Calculated properties

1. Fe<sub>2</sub>Co<sub>2</sub>PtNi<sub>7</sub> in Pmm2: EAM (force field) wavenumber of the lowest-lying optical phonon at the Brillouin zone centre (negative if imaginary) 90.42 cm-1
2. CuPt-ordered InGaSb2 in R3m, -1.2% biaxial strain in the (0001) plane: PET-OMat-S (machine-learned potential) wavenumber of the lowest-lying optical phonon at the Brillouin zone centre (negative if imaginary) 31.16 cm-1
3. zinc-blende indium phosphide, +2% biaxial strain in the (001) plane, other dimensions held: DFT-LDA wavenumber of the lowest-lying optical phonon at the Brillouin zone centre (negative if imaginary) 290.1 cm-1
4. WMo<sub>2</sub> in P-3m1, +3.6% biaxial strain in the (0001) plane, other dimensions held: PET-OMat-S (machine-learned potential) wavenumber of the lowest-lying optical phonon at the Brillouin zone centre (negative if imaginary) 154.8 cm-1
5. TaIrCo<sub>2</sub> in P4/mmm: SevenNet-0 (machine-learned potential) wavenumber of the lowest-lying optical phonon at the Brillouin zone centre (negative if imaginary) 49.15 cm-1
6. Cd<sub>2</sub>Ge<sub>2</sub>N<sub>3</sub>Cl<sub>3</sub> in R3: SevenNet-0 (machine-learned potential) wavenumber of the lowest-lying optical phonon at the Brillouin zone centre (negative if imaginary) 46.49 cm-1
7. GeSiO<sub>4</sub> in Cmmm, +3% uniaxial strain along [010], other dimensions held: PET-MAD-S 1.6 (machine-learned potential) wavenumber of the lowest-lying optical phonon at the Brillouin zone centre (negative if imaginary) 202.0 cm-1
8. Ga4C in R-3m: DFT (PBE) wavenumber of the lowest-lying optical phonon at the Brillouin zone centre (negative if imaginary) -58.22 cm-1
9. W<sub>2</sub>Mo<sub>2</sub>GeSi<sub>7</sub> in P4mm: PET-OMat-S (machine-learned potential) wavenumber of the lowest-lying optical phonon at the Brillouin zone centre (negative if imaginary) 80.64 cm-1
10. Ge<sub>5</sub>S<sub>2</sub>Se<sub>3</sub> in R-3m: PET-OMat-S (machine-learned potential) wavenumber of the lowest-lying optical phonon at the Brillouin zone centre (negative if imaginary) -115.2 cm-1
11. Cu2PbZrSe4 in Pm: PET-OMat-S (machine-learned potential) wavenumber of the lowest-lying optical phonon at the Brillouin zone centre (negative if imaginary) 46.36 cm-1
12. D019 YAl3 in P63/mmc, -1.2% biaxial strain in the (0001) plane: PET-OMAD-S (machine-learned potential) wavenumber of the lowest-lying optical phonon at the Brillouin zone centre (negative if imaginary) 123.3 cm-1
13. SnTiS<sub>2</sub>Se<sub>2</sub> in P3m1: r2SCAN+rVV10 wavenumber of the lowest-lying optical phonon at the Brillouin zone centre (negative if imaginary) 25.43 cm-1
14. NaAgClBr in R3m: DFT (PBE) wavenumber of the lowest-lying optical phonon at the Brillouin zone centre (negative if imaginary) 56.41 cm-1
15. MnFeSb in P-62m: PET-OMat-S (machine-learned potential) wavenumber of the lowest-lying optical phonon at the Brillouin zone centre (negative if imaginary) 52.69 cm-1
16. R8 silicon, +0.5% uniaxial strain along [0001]: SCC-DFTB (tight binding) wavenumber of the lowest-lying optical phonon at the Brillouin zone centre (negative if imaginary) 133.1 cm-1
17. CdZnGeO4 in Imma: MACE-MPA-0 (machine-learned potential) wavenumber of the lowest-lying optical phonon at the Brillouin zone centre (negative if imaginary) 88.29 cm-1
18. Y<sub>4</sub>Se<sub>3</sub> in R-3m: PET-OMat-S (machine-learned potential) wavenumber of the lowest-lying optical phonon at the Brillouin zone centre (negative if imaginary) 64.42 cm-1
19. CsKBr<sub>2</sub> in P-3m1: DFT (r2SCAN) wavenumber of the lowest-lying optical phonon at the Brillouin zone centre (negative if imaginary) 53.61 cm-1
20. AgYS2 in R-3m, on the lattice of NaYS2: DFT (PBEsol) wavenumber of the lowest-lying optical phonon at the Brillouin zone centre (negative if imaginary) -44.61 cm-1, ε<sub>∞</sub> (isotropic average) 7.652, long-wavelength index of refraction (isotropic average) 2.766, birefringence Δn (n<sub>e</sub> − n<sub>o</sub>) -0.044
21. BaZrTi<sub>2</sub>O<sub>7</sub> in Imma: SevenNet-0 (machine-learned potential) wavenumber of the lowest-lying optical phonon at the Brillouin zone centre (negative if imaginary) -227.4 cm-1
22. KBiF4 in R-3m: DFT-LDA wavenumber of the lowest-lying optical phonon at the Brillouin zone centre (negative if imaginary) 69.43 cm-1
23. Hg2Mg4Se3Te3 in P3m1: DFT (PBEsol) wavenumber of the lowest-lying optical phonon at the Brillouin zone centre (negative if imaginary) 17.89 cm-1
24. Y<sub>2</sub>InN<sub>3</sub> in P-3m1, at 5 GPa: PBE+D3(BJ)-ATM wavenumber of the lowest-lying optical phonon at the Brillouin zone centre (negative if imaginary) 103.4 cm-1, ε<sub>∞</sub> (isotropic average) 8.928
25. Cs2AgScCl6 in P4/mmm: SevenNet-0 (machine-learned potential) wavenumber of the lowest-lying optical phonon at the Brillouin zone centre (negative if imaginary) 23.09 cm-1
26. Zn<sub>3</sub>Bi<sub>2</sub>S<sub>2</sub>Cl<sub>8</sub> in C2/m: PBE+D3 wavenumber of the lowest-lying optical phonon at the Brillouin zone centre (negative if imaginary) -58.73 cm-1
27. WMoS<sub>2</sub>Se<sub>2</sub> in P-6m2: rev-vdW-DF2 wavenumber of the lowest-lying optical phonon at the Brillouin zone centre (negative if imaginary) 25.46 cm-1
28. tantalum tetratelluride in P4/mcc: PET-MAD-S 1.6 (machine-learned potential) wavenumber of the lowest-lying optical phonon at the Brillouin zone centre (negative if imaginary) 60.00 cm-1
29. zinc-blende indium nitride, -3% biaxial strain in the (001) plane: DFT (r2SCAN) wavenumber of the lowest-lying optical phonon at the Brillouin zone centre (negative if imaginary) 460.3 cm-1
30. TiTaC<sub>2</sub> in Pmmn, +0.8% uniaxial strain along [100]: DFT (r2SCAN) wavenumber of the lowest-lying optical phonon at the Brillouin zone centre (negative if imaginary) 119.5 cm-1
31. Fe<sub>4</sub>Co<sub>3</sub>Ni in P4/mmm: MACE-MPA-0 (machine-learned potential) wavenumber of the lowest-lying optical phonon at the Brillouin zone centre (negative if imaginary) 129.4 cm-1
32. hafnium titanate in I-4m2, +2.4% biaxial strain in the (001) plane: MACE-MPA-0 (machine-learned potential) wavenumber of the lowest-lying optical phonon at the Brillouin zone centre (negative if imaginary) -215.0 cm-1